Q: What does DFT-r2SCAN give for 193Ir Mössbauer spectroscopy of Ir3RuSr8O16 (I-4)?
A: The average Mössbauer isomer shift (IS) referenced to iridium metal is -1.25 mm/s.